[r2SCAN-L] RuAg2Cu3 (P3m1, No. 156) (remark: doubtful: it includes the strain energy of another functional's geometry): formation energy = 0.25 eV per atom
[r2SCAN meta-GGA] Ir2SnB2 (I4/mmm, No. 139): volume = 13.0 Å³ per atom
[r2SCAN meta-GGA] Mg4HfZrFe2Rh8 (I4/mmm) (remark: doubtful: it includes the strain energy of another functional's geometry): formation energy = -0.65 eV per atom
[BEEF-vdW] PtPd2Ni6 (C2/m, No. 12): calculated band gap = 0.00 eV
[vdW-DF] Li3MoO3H3 (R3): shear modulus (Hill average) = 19.56 GPa, Young's modulus (Hill average) = 51.00 GPa, elastic constant C11 = 94.84 GPa, elastic constant C12 = 34.35 GPa, elastic constant C13 = 18.77 GPa
[rVV10] TiNi6Ga (P4/mmm, No. 123): density of states within about 0.2 eV of the Fermi level = 0.780 states/eV per atom
[DFT-LDA] C2Cl3N (Cmc21, No. 36), at 3 GPa: hole mass (harmonic mean over directions) = 1.469 m_e
[HSE06 hybrid DFT] Co2NiGa (P4/mmm, No. 123): volume = 12.1 Å³ per atom
[HSE12s+SOC] HfTa2N (P4/nmm, No. 129): calculated band gap = 0.00 eV
[r2SCAN meta-GGA] SrMnZnSb (P4/nmm, No. 129) (remark: not the ground state): density of states within about 0.2 eV of the Fermi level = 0.736 states/eV per atom, spin polarisation near the Fermi level = -9.02 %, largest spin moment on one atom = 3.280 μB
[r2SCAN meta-GGA] ZnMgAsO4F (C2/c, No. 15): mean electron effective mass = 0.37 electron masses
[SevenNet-l3i5 (machine-learned potential)] Sr2RhNiSi2 (P-4m2, No. 115): bulk modulus = 25 GPa
[DFT (PBEsol)] Ru4Ag2CuNi5 (Cm, No. 8), Cm order with 44% unlike pairs: volume = 12.7 Å³ per atom
[PET-OMat-S (machine-learned potential)] CaCo2Ge2 (I4/mmm, No. 139): volume = 16.4 Å³ per atom
[DD-r2SCANH] LuAgS2 (I41md): calculated smallest direct gap = 3.471 eV
[r2SCAN meta-GGA] CaMn2P2 (I4/mmm, No. 139), spins alternating (001) planes: net magnetic moment = 0.00 μB per atom